[r²SCAN+rVV10] Sn2GaRbS6 (P1) (remark: the crystal is unstable): energy release (−ΔE) on reactive uptake of O2 = 4.51 eV per molecule
[r²SCAN+rVV10] Se4S5 (C2) (remark: the crystal is unstable): energy release (−ΔE) on reactive uptake of O2 = 3.27 eV per molecule
[DFT-r2SCAN] hexagonal Laves phase Mg2Ca, species: O2: energy release (−ΔE) on reactive uptake of O2 = 12.09 eV per molecule, first-step gravimetric O2 capacity = 18.0 %
[r²SCAN+rVV10] AuK2Sb (Cmcm): energy release (−ΔE) on reactive uptake of O2 = 6.01 eV per molecule, first-step gravimetric O2 capacity = 4.0 %
[r²SCAN+D4] HgTe (Pnma) (remark: the crystal is unstable): energy release (−ΔE) on reactive uptake of O2 = 3.10 eV per molecule
[r²SCAN+rVV10] CsSbS2 (P2_1/c): energy release (−ΔE) on reactive uptake of O2 = 4.71 eV per molecule, first-step gravimetric O2 capacity = 5.0 %